| formula | system | theory | remark | energy with respect to 0.5 SrTiO3 + 0.5 CaZrO3 in their perovskite phases [meV per formula unit] |
|---|---|---|---|---|
| a (111) superlattice of perovskite SrTiO3 and CaZrO3 | 1 and 1 cation planes in turn, stress-free | HSE06 on r2SCAN+rVV10 geometries | not checked against measurements | 123.5 |